First-principles data

HSE06 gives a silver atom occupying a gallium lattice site in ordered Ga0.125Al0.875N (Cm) (ordered alloy) a distance from the Ag atom to its nearest neighbour, N (charge +1) of 2.12 Å, a displacement of the Ag atom from the lattice site (charge +1) of 0.01 Å, a distance from the Ag atom to its nearest neighbour, N (charge 0) of 2.12 Å, a displacement of the Ag atom from the lattice site (charge 0) of 0.09 Å, a distance from the Ag atom to its nearest neighbour, N (charge -1) of 2.14 Å and a displacement of the Ag atom from the lattice site (charge -1) of 0.02 Å.